Simulation summary

Crystal; Space group; Case; Theory; Result; experiment
CsCl-type iron monosilicide; -; -; PBEsol; "density 6.84 g/cm^3; DOS at EF 0.23 per eV per atom"; FeSi (P213): density = 6.1 g/cm³ (300 K)
Li2NiGe3; P63/mmc; wavelength: 155, thickness: 10; r2SCAN; "b* value 3; C*ab 3; total solar absorptance of a smooth, flat surface 35 %; visible light transmittance of a film 10 nm thick 19 %; width of the energy window where the principal components of Re ε differ in sign 0.00 eV; difference in %R between polarizations (λ = 155 nm) 19 points"; -